{"formula": "amorphous In-Ga-O with In:Ga = 2:1", "case": "In atom (neighbours O at 2.06, 2.09, 2.13, 2.15 and 2.18 Å; nearest metal Ga at 2.88 Å; 4.7 Å from the defect) at an O vacancy holding one H (charge 0; as H on metal; the missing O was bonded to 2 In and 1 Ga; nearest metals In at 1.9 Å, In at 2.0 Å, Ga at 2.7 Å, In at 3.4 Å and In at 3.6 Å)", "xc": "LAK on r²SCAN geometries", "remark": "not checked against measurements; a learned potential made the glass; it may ionize in a larger cell; the isotropic part lacks core polarization; this form is never the stable one in HSE06", "A_iso(¹¹⁵In) [MHz]": 112, "smallest-magnitude principal value of the ¹¹⁵In hyperfine tensor [MHz]": 111, "¹¹⁵In HFCC (intermediate-magnitude principal component) [MHz]": 112, "A_max(¹¹⁵In) (hyperfine principal value of largest magnitude) [MHz]": 114}
{"formula": "decomposition of adsorbed RuF to Ru and F adatoms on Ru(0001) precovered with 23.6 × 10¹⁴ B atoms/cm²", "case": "slab cell with a surface area of 1.02 nm²", "xc": "harmonic transition-state theory on optB88-vdW//rev-vdW-DF2", "remark": "the same calculation in rev-vdW-DF2 missed its lab check on clean surfaces' barriers; the surface itself rearranges; the layer rearranges into a lower form than its reference; the layer has a lower arrangement that the search missed; the search may have missed a lower arrangement of the layer; only an estimate, as no saddle converged", "log10 of the backward rate constant in site⁻¹ s⁻¹ at 300 °C and unit coverages": 7.5}